Computed values

Formula  Symmetry  Case  Method  Remark  Result
Y2SnN  P6_3/mmc  -  HSE06  -  D(E) averaged from about 0.2 eV below to about 0.2 eV above E_F 0.262 states/eV per atom
FeCu8  I4/mmm  (100) slab, 7.6 Å thick layer  r2SCAN+rVV10  not the ground state  D(E) averaged from about 0.2 eV below to about 0.2 eV above E_F 0.602 states/eV per atom; highest spin magnetic moment among all atomic sites 3.156 μ_B